First-principles data

r²SCAN+rVV10 predicts that the reaction GeH3SiH3(g) → GeH2SiH3* + H* (dissociative adsorption; GeH2SiH3 goes to the Si adatom and H to the Si rest atom) at an adatom and the nearest rest atom (bare Si and bare Si) on clean (111) surface of silicon in its 2×2 adatom reconstruction (cell cross-section 1.54 nm² parallel to the surface) has a length of the new Ge-Si bond in the product of 2.39 Å and a length of the new H-Si bond in the product of 1.49 Å.